Crystal  Space group  System  Functional  Remark  Result
Wadsley–Roth Nb9O21(PO4)  I-4  electrons  r2SCAN + spin-orbit coupling  -  S (300 K, doping 1e+18 cm⁻³) -659 uV/K; S (300 K, doping 1e+19 cm⁻³) -461 uV/K; S (300 K, doping 1e+20 cm⁻³) -264 uV/K; S (300 K, doping 1e+21 cm⁻³) -78 uV/K
tetragonal tungstic oxide  P4/nmm  holes  r2SCAN + spin-orbit coupling  The undoped crystal's own electrons and holes change the coefficient by 10 μV/K or more up to 10¹⁸ per cm³ at 600 K and up to 10¹⁹ at 900 K, and the second set's often at heavier doping and lower temperature too. Those values, of which some even have their sign reversed, hang on the gap, and on giving electrons and holes the same relaxation time. r2SCAN usually makes a gap too narrow. HSE06 gives these bands a gap of 1.70 eV  S (300 K, doping 1e+18 cm⁻³) 660 uV/K; S (300 K, doping 1e+19 cm⁻³) 462 uV/K; S (300 K, doping 1e+20 cm⁻³) 263 uV/K; S (300 K, doping 1e+21 cm⁻³) 78 uV/K
Ba2Cu2HfS5  C2/m  electrons  r2SCAN + spin-orbit coupling  The undoped crystal's own electrons and holes change the coefficient by 10 μV/K or more up to 10¹⁹ per cm³ at 600 K and up to 10¹⁹ at 900 K, and the second set's often at heavier doping and lower temperature too. Those values hang on the gap, and on giving electrons and holes the same relaxation time. r2SCAN usually makes a gap too narrow. HSE06 gives these bands a gap of 1.07 eV  S (300 K, doping 1e+18 cm⁻³) -454 uV/K; S (300 K, doping 1e+19 cm⁻³) -262 uV/K; S (300 K, doping 1e+20 cm⁻³) -106 uV/K; S (300 K, doping 1e+21 cm⁻³) -30 uV/K
Ba5Nb2O9(O2)  C2/c  holes  r2SCAN + spin-orbit coupling  -  S (300 K, doping 1e+18 cm⁻³) 657 uV/K; S (300 K, doping 1e+19 cm⁻³) 459 uV/K; S (300 K, doping 1e+20 cm⁻³) 261 uV/K; S (300 K, doping 1e+21 cm⁻³) 71 uV/K
indium titanate  Pnma  electrons  r2SCAN + spin-orbit coupling  -  S (300 K, doping 1e+18 cm⁻³) -347 uV/K; S (300 K, doping 1e+19 cm⁻³) -163 uV/K; S (300 K, doping 1e+20 cm⁻³) -48 uV/K
YRh3Si2  Imma  holes  r2SCAN + spin-orbit coupling  The undoped crystal's own electrons and holes change the coefficient by 10 μV/K or more up to 10²¹ per cm³ at 300 K, up to 10²¹ at 600 K and up to 10²¹ at 900 K, and the second set's often at heavier doping and lower temperature too. Those values hang on the overlap, and on giving electrons and holes the same relaxation time  S (300 K, doping 1e+18 cm⁻³) 9 uV/K; S (300 K, doping 1e+19 cm⁻³) 9 uV/K; S (300 K, doping 1e+20 cm⁻³) 9 uV/K; S (300 K, doping 1e+21 cm⁻³) 8 uV/K
scandium sesquitelluride  P21/m  holes  r2SCAN + spin-orbit coupling  The undoped crystal's own electrons and holes change the coefficient by 10 μV/K or more up to 10¹⁸ per cm³ at 300 K, up to 10¹⁹ at 600 K and up to 10²⁰ at 900 K, and the second set's often at heavier doping and lower temperature too. Those values hang on the gap, and on giving electrons and holes the same relaxation time. r2SCAN usually makes a gap too narrow. HSE06 gives these bands a gap of 0.56 eV  S (300 K, doping 1e+18 cm⁻³) 328 uV/K; S (300 K, doping 1e+19 cm⁻³) 193 uV/K; S (300 K, doping 1e+20 cm⁻³) 79 uV/K
AgIrS2  P21/m  holes  HSE06 + spin-orbit coupling  -  S (300 K, doping 1e+18 cm⁻³) 643 uV/K; S (300 K, doping 1e+19 cm⁻³) 445 uV/K; S (300 K, doping 1e+20 cm⁻³) 248 uV/K; S (300 K, doping 1e+21 cm⁻³) 67 uV/K
MgTa2N4  Cmcm  holes  HSE06 + spin-orbit coupling  -  S (300 K, doping 1e+18 cm⁻³) 388 uV/K; S (300 K, doping 1e+19 cm⁻³) 199 uV/K; S (300 K, doping 1e+20 cm⁻³) 68 uV/K; S (300 K, doping 1e+21 cm⁻³) 62 uV/K
CsYMo2O8  P2/c  electrons  r2SCAN + spin-orbit coupling  -  S (300 K, doping 1e+18 cm⁻³) -653 uV/K; S (300 K, doping 1e+19 cm⁻³) -455 uV/K; S (300 K, doping 1e+20 cm⁻³) -261 uV/K; S (300 K, doping 1e+21 cm⁻³) -101 uV/K
Sr4Hf3O10  I4/mmm  electrons  r2SCAN + spin-orbit coupling  -  S (300 K, doping 1e+18 cm⁻³) -458 uV/K; S (300 K, doping 1e+19 cm⁻³) -262 uV/K; S (300 K, doping 1e+20 cm⁻³) -94 uV/K; S (300 K, doping 1e+21 cm⁻³) -31 uV/K
calcium titanium trioxide  Imma  electrons  r2SCAN + spin-orbit coupling  -  S (300 K, doping 1e+18 cm⁻³) -576 uV/K; S (300 K, doping 1e+19 cm⁻³) -380 uV/K; S (300 K, doping 1e+20 cm⁻³) -202 uV/K; S (300 K, doping 1e+21 cm⁻³) -88 uV/K